We ran HSE06 on CeNi2In (#225) and found that its calculated bandgap energy is 0.00 eV.
We ran rVV10 on C3H6S (#14) (remark: doubtful) and found that its conduction-band effective mass is 4.95 m_0.
We ran mBEEF on Ti3S4Te2 (#164) (-2.25% biaxial (0001) strain at constant perpendicular cell length) and found that its DOS within ~0.2 eV of EF is 0.366 states/eV per atom.
When YGe2 (#141) (ε_biax = +1% in the (001) plane) is calculated with PET-OMat-S (machine-learned potential), the energy relative to the unstrained structure is 1.799 meV per atom and the mean in-plane normal stress in the tension-positive convention is 1.278 GPa.
We ran LDA on Zn6S3SeTe2 (#8) (remark: doubtful: it includes the strain energy of another functional's geometry) and found that its heat of formation is -0.56 eV per atom.
When Sr2PtNiO6 (#148) is calculated with PET-OMat-S (machine-learned potential), the mean atomic volume is 12.7 Å³ per atom.
We ran HSE06 on BaCaMnO4 (#107) and found that its mean atomic volume is 13.2 Å³ per atom.
When NbMnGa (#194) is calculated with PBEsol, the DOS within ~0.2 eV of EF is 0.749 states/eV per atom, the largest local magnetic moment (spin contribution) is 2.442 μB, the MAE per atom (> 0 for easy axis) is 0.019 meV per atom, the uniaxial magnetocrystalline anisotropy constant Ku (positive for easy axis) is 0.211 MJ/m³, the atomic orbital magnetic moment (most magnetic element) is 0.040 μB and the Hill-averaged shear modulus GH is 69.54 GPa.
We ran HSE06 on GdCu2O4 (I41/a) and found that its mean atomic volume is 11.2 Å³ per atom.
We ran PBEsol on Ir2AgPt3Ni2Al8 (#38) and found that its mean atomic volume is 13.7 Å³ per atom.
We ran HSE06 on TaNi (#62) and found that its calculated bandgap energy is 0.00 eV.
We ran PBEsol+DMFT on CoNi2Sn3 (P-3m1) and found that its calculated bandgap energy is 0.00 eV.